Computed values

compound & symmetry & functional & volume [Å³ per atom] \\
\hline
AlHf2 & I4/mcm & r²SCAN & 20.2 \\
TaZn2N3 & P-3m1 & HSE06+D3 & 11.3 \\
TaO3 & Pm-3m & r²SCAN & 15.1 \\
Ta2TiB6 & P6/mmm & r²SCAN & 8.9 \\